1. As₄CsNi₄Y (P4/mmm): r2SCAN meta-GGA volume 19.4 Å³/atom
2. delafossite LaCuO2 (R-3m): DFT (PBEsol) density 5.50 g/cm³
3. palladium monoselenide (PdSe) (R3̄m): r2SCAN+rVV10 density 7.55 g/cm³, cohesive energy 3.77 eV/atom, states at Fermi level 0.595 per eV per atom; vs experiment: PdSe (P42/m): density = 7.8 g/cm³
4. Pm2SnI2 (R-3m): r2SCAN+rVV10 density 5.92 g/cm³, energy above competing phases -45 meV/atom
5. (112̄6)-oriented HgO₇U₂ surface (R3̄m): r2SCAN+rVV10 surface energy 0.94 J/m2
6. (001)-oriented PRhRu surface (Pnma): RPBE adsorption energy of H by RPBE -0.58 eV, adsorption energy of OH by RPBE -0.21 eV, adsorption energy of H less that of OH by RPBE -0.37 eV
7. HfO₂ in the polar orthorhombic phase after addition of 1 La, 1 O and 1 Ta and removal of 2 Hf (q = −2, structure 244829): PBEsol energy from the start 0.47 eV
8. WZ-BN layer (thickness d = 20 µm, doping N = 4 × 10¹⁵ cm⁻³): DFT (PBEsol) energy above the binaries 16.4 meV per atom